crystal & space group & case & method & remark & substitution energy E$_{sub}$ [eV] \\
\hline
davemaoite (CaSiO$_{3}$) & Pm$\bar{3}$m & rhodium replacing silicon, on 1 of 8 sublattice sites & vdW-DF2 & - & 6.34 \\
Ag$_{2}$CuSbS$_{4}$ & I$\bar{4}$2m & arsenic replacing sulfur, on 1 of 16 sublattice sites & GGA-PBEsol & - & 0.94 \\
SrPt$_{2}$B & P3$_{2}$12 & phosphorus replacing boron, on 1 of 9 sublattice sites & PET-OMAD-S (machine-learned potential) & - & -1.19 \\
Sr2Cu2Zn & C2/m & Au substituting for Cu, 1 in 14 & PET-OMat-S (machine-learned potential) & - & -1.27 \\
Ti$_{4}$Fe$_{3}$Ni & Pmmm & tantalum replacing titanium (next to 8 Fe), on 1 of 16 sublattice sites & LDA & doubtful: it includes the strain energy of another functional's geometry & 0.55 \\
ZrNi$_{4}$Ag & F$\bar{4}$3m & gold replacing silver, on 1 of 4 sublattice sites & MS0 & doubtful: it includes the strain energy of another functional's geometry & -0.74 \\
Rh$_{8}$Pt$_{3}$ & C2/m & iron replacing rhodium (site 1 of 4), on 1 of 24 sublattice sites & r²SCAN & - & -0.66 \\
Sr$_{2}$MgZn & R3m & tin replacing magnesium, on 1 of 7 sublattice sites & r²SCAN & - & -1.57 \\